First-principles data

| formula | space group | system | functional | remark | result |
|---|---|---|---|---|---|
| F-43m InAs host with thallium incorporated at 3.12% of the indium lattice positions (5.6×10²⁰ cm⁻³) | - | ordered neutral dopants, r2SCAN+rVV10 lattice parameters of the pristine host, spin-orbit coupling neglected | LAK on r2SCAN geometries | the same calculation in HSE06 missed its lab check | theoretical ΔEg on doping (host-like band edges) -0.067 eV |
| free-standing ZrO2 slab (parent phase: polar orthorhombic Pca21, orientation: (011), cation layers: 8) | - | polar axis: c, biaxial strain: -3%, adsorbates per 36 Å² cell: 1 OH⁻ (positive face) + 1 H⁺ (negative face) | PBEsol on r2SCAN+rVV10 geometries | not checked against measurements | energy of the corresponding bulk at the same strain with respect to unstrained monoclinic (P21/c) bulk 108.6 meV per cation |
| ZrO2:Si (6.25 cat%) in the monoclinic P21/c phase | - | polar-phase (001) in-plane lattice, ε∥ = -3%, this phase in its lowest-energy epitaxial orientation, single quasirandom Zr30Si2O64 supercell | LDA | not checked against measurements | energy above the polar Pca2_1 film -37.0 meV per formula unit |
| HfO2 | Pca21 | point defect Re_Hf | HSE06 | - | shortest Re–O bond length, q = -3 2.06 angstrom; rhenium displacement from the lattice site in the -3 charge state 0.71 angstrom |
| β-Si3N4(0001) surface terminated with 6.0 OH nm⁻² and 6.0 NH nm⁻² | - | reaction O-H* + RuCp2 → O-Ru(C5H5)* + CpH (RuCp2 = bis(cyclopentadienyl)ruthenium), 1.50 nm² surface unit cell | optB88-vdW//r2SCAN+rVV10 | r2SCAN+rVV10 missed its lab check on barriers; the slab has a lower form | barrier height measured from the adsorbed state 1.67 eV; TS energy relative to separated reactants 0.91 eV |
| gaseous TaCl4(acac)⁺ | - | doublet, cation of: (acetylacetonato)tetrachlorotantalum | ωB97X-D3(BJ) | - | max. bond angle Cl-Ta-O 168 deg; angle subtended at Ta by two O atoms 77 deg |
| HCOOH* fragmentation step giving HCO* + OH* on an Mo(321) slab | - | - | harmonic transition-state theory on r2SCAN+rVV10//rev-vdW-DF2 | the same calculation in rev-vdW-DF2 missed its lab check on barriers | 200 °C forward rate constant, log10(k/s⁻¹) 10.7; 300 °C forward rate constant, log10(k/s⁻¹) 11.0; 400 °C forward rate constant, log10(k/s⁻¹) 11.3; log₁₀(k_−1/s⁻¹), reverse step, per site with θ = 1 for each reacting adsorbate, T = 300 °C -7.0; log10 of the reactive uptake coefficient per gas-surface collision at T = 300 °C 0.0 |
| two-atom system of uncharged Li and Ge in free space | - | ΔE = E_pair − ΣE_atom, lowest electronic state identified | scalar-relativistic Hartree-Fock | not checked against measurements | interatomic potential energy U(r) at r = 0.07 Å 11632.5 eV; interatomic potential energy U(r) at r = 0.1 Å 6808.6 eV; interatomic potential energy U(r) at r = 0.125 Å 4743.7 eV; interatomic potential energy U(r) at r = 0.15 Å 3449.2 eV; interatomic potential energy U(r) at r = 0.2 Å 1967.0 eV; interatomic potential energy U(r) at r = 0.25 Å 1209.9 eV |
| dissociative attachment process e + TaOBr → O + TaBr⁻ in the gas phase | - | - | B2GP-PLYP-D3(BJ)//ωB97X-D3(BJ) | not checked against measurements; a ground state's spin is unsure | 0 K thermochemical threshold energy 6.87 eV |
| GaAs | F-43m | V_As at the (111) ISF, charge state +1 | HSE06 on r2SCAN geometries (VASP) | not checked against measurements; uncertain by about 0.005 eV from the potential step across the fault | dopant segregation energy at the site closest to the fault plane, taken from the side of the polar fault with the lower dopant energy, negative values meaning segregation is favored -0.083 eV |
| gas-phase dissociative electron attachment e⁻ + tBuF → tBu⁻ + F | - | parent molecule: tert-butyl fluoride | CCSD(T)//ωB97X-D3(BJ) | not checked against measurements | 0 K thermochemical threshold energy 4.99 eV |
| TaIr | Pmma | r²SCAN geometry, b < c < a setting | r²SCAN | - | average Fermi velocity 5.36 ×10⁵ m/s |
| a regular Al-O bond near the interface of Al2O3 on GaN(0001) | - | 1.6 Å into the amorphous Al2O3 from interface 1, the Ga face, (0001), of GaN against Al2O3, total charge 0, reaction: Al-O + H2O → Al-OH + H-O | r²SCAN | one path at one site in one model; the bonds that change differ from those named; a higher saddle may be missing; more than one step, with one saddle converged; not checked against measurements | activation energy of the forward reaction 1.09 eV; reverse energy barrier 0.57 eV |
| the aqueous cleavage of the Si-N bond of Si(NH2)(OH)2-N(SiH3)2 (a cluster model of silicon nitride) by F⁻ | - | 3 further explicit waters, etchant at 1 mol/L, associative path | ωB97M-V/SMD//B3LYP-D4 | this method missed its lab check; ωB97M-V's Si-N barriers are far below those from measured etch rates | largest free energy barrier at 25 °C measured from the reactants or any preceding minimum 80.2 kJ/mol; log10 of the Eyring rate constant per bond (s⁻¹) at 25 °C and 1 M etchant -1.3; dilute-limit log k at 25 °C (k = second-order Eyring rate constant per bond in M⁻¹ s⁻¹) -1.3 |
| non-crystalline SiO2 carrying 4.1 OH per nm² of surface | - | O atom (in C2H4O; bonded to C, and to Si of the surface; accepting an H bond from O) of reacted MeCHO (inserted into a surface Si-O bond), adsorption density 0.69 nm⁻² | r2SCAN ΔSCF on r2SCAN+rVV10 geometries | not checked against measurements; one small patch, and a learned potential made the glass; the surface is metastable, as it has a lower form; other products may be lower | core-level O 1s binding-energy shift (relative to O bonded to C in gaseous MeCHO) -0.08 eV; initial-state part of the O 1s shift (relative to O bonded to C in gaseous MeCHO) 1.14 eV; final-state (screening) part of the O 1s shift (relative to O bonded to C in gaseous MeCHO) -1.22 eV |
| Al/Ta co-substituted rutile TiO2 (1 Al and 1 Ta per 8 f.u., each replacing one Ti) | - | lowest-energy arrangement considered, -2% biaxial epitaxial strain, (001) film, space group Cm, No. 8 | r2SCAN+rVV10 | not checked against measurements | normalised weight w_O at the valence band edge 0.99; Ti weight at the conduction band minimum (CBM) 0.88; O weight at the conduction band minimum (CBM) 0.07; Ta weight at the conduction band minimum (CBM) 0.05 |
| the aqueous cleavage of the Si-Si bond of SiF2-Si on an edge of a ten-atom cage cut from silicon and capped with H, as on a (100) face (a cluster model of silicon) by water | - | 3 further explicit waters, in pure water, associative path | ωB97M-V/SMD//B3LYP-D4 | this method missed its lab check | product complex (PC) electronic energy relative to infinitely separated reactants -123.0 kJ/mol |
| gaseous 2,3-dimethyl-1,3-butadiene (dmbd) | - | C atom (bonded to 3 H and C; one of 2 alike), isolated molecular species | HSE06 ΔSCF on r2SCAN+rVV10 geometries | - | C 1s ionization potential (IP, relative to vacuum, aligned to one experimental line) 290.63 eV; C 1s chemical shift referenced to the carbon atom bonded to 4 H in the free CH4 molecule -0.21 eV |
| clean Si(001)-2×1, with one Sn atom just under the site | - | reaction SiH3CH3(g) → SiH2CH3* + H* (dissociative adsorption) at the two atoms of one dimer (bare Si and bare Si), 2.36 nm² cell | RPBE//r2SCAN+rVV10 | r2SCAN+rVV10 missed its lab check on barriers | ΔE‡ (from the adsorbed state) 0.20 eV; transition state energy with respect to the isolated reactants 0.28 eV; barrier for the reverse reaction 1.91 eV; max(Ej − Ei) over all states i and later states j of the reaction path 0.28 eV |
| w-Al0.75Sc0.25N:Lu with Lu at 2.08% of cation sites | - | no applied stress, one SQS realization with cell contents Al35Sc12LuN48 | r2SCAN+rVV10 | - | effective coordination number around Al 4.0; average length of bonds to Al 1.904 angstrom; effective coordination number around Sc 4.0; average length of bonds to Sc 2.074 angstrom; effective coordination number around Lu 4.0; average length of bonds to Lu 2.134 angstrom |
| polar o-ZrO2 co-doped on the cation sublattice with Sc (12.5%) and Ta (12.5%) | - | zero pressure, single Zr24Sc4Ta4O64 SQS realization, uniform (no nucleation or domain walls) switching via Pbcm with through-plane O displacement past the cations | HSE06 on r2SCAN+rVV10 geometries | not checked against measurements | transition-state energy for polarization switching, relative to the initial polar state 158.0 meV per formula unit |
| NH2 adsorbed on O-precovered Ru(0001) with 7.9 O atoms per nm² | - | 1.02 nm² surface supercell | r2SCAN+rVV10//rev-vdW-DF2 | the same calculation in rev-vdW-DF2 missed its lab check on clean surfaces | ΔEf [NH3(g)/H2(g) reference] -0.51 eV; coverage-induced change in adsorption energy from the clean surface (positive if weaker) 0.30 eV |
| tetragonal P42/nmc Hf0.75Zr0.25O2 | - | no applied stress, one SQS realization with cell contents Hf24Zr8O64 | r2SCAN+rVV10 | - | theoretical bandgap energy 4.98 eV |
| amorphous In-Ga-O with In:Ga = 2:1 | - | O atom (bonded to 3 In and 1 Ga; 3.88 Å from the defect) at an O vacancy holding two H (charge 0; as two H on metals; the missing O was bonded to 4 In; nearest metals In at 2.1 Å, In at 2.2 Å, In at 2.6 Å, In at 2.6 Å and In at 3.5 Å) | LAK on r2SCAN geometries | such values missed their lab check; a learned potential made the glass | nuclear quadrupole coupling constant C_Q of ¹⁷O -1.54 MHz |